Within GGA-PBEsol, a (1 0 0)-oriented tetragonal EuGa4 surface (space group I4/mmm, tetragonal) (t_film = 4.3 Å) is found to have a net magnetic moment of 1.40 μB per atom.
A (010)-oriented slab of HfCo6Zn5 (slab thickness ca. 12 Å, Miller indices {110} in the underlying cubic lattice, Hg substitution at the outermost Zn positions) was studied in r²SCAN, where its net magnetic moment equals 0.60 μB per atom.
a (0 0 1)-oriented tetragonal MnGaGe surface (space group I4/mmm, tetragonal) (t_film = 11.5 Å) was studied in HSE, where its net magnetic moment equals 1.17 μB per atom.
The (100) surface of MnCo4Ni4 (space group I4/mmm) (7.4 Å film) was studied in r²SCAN, where its net magnetic moment equals 1.59 μB per atom.